DFT results

## AgGaTeSe (Cc, #9), temperature: 600, bands: hse06, doping: 19
Boltzmann transport at a constant relaxation time (r2SCAN's bands fitted to HSE06's, with spin-orbit coupling) results
CRTA Seebeck coefficient α at 600 K for 10¹⁹ cm⁻³ electron doping: -133 μV K⁻¹
m*_cond (10¹⁹ electrons/cm³, 600 K): 0.14 m₀
complexity factor at 600 K under 10¹⁹ cm⁻³ electron doping: 0.8
power factor S²σ at optimal electron doping at 600 K for a relaxation time of 10 fs: 3.5 μW/(cm K²)
peak thermoelectric power factor (PF) for electrons along the most favorable axis at 600 K with a constant relaxation time of 10 fs: 3.7 μW/(cm K²)
peak σS² along the most favorable axis relative to σS² along the least favorable axis at equal n-type doping (600 K): 1.1

## HfMoSi (Pnma, #62), (210) slab
r2SCAN+rVV10 results
WF: 4.50 eV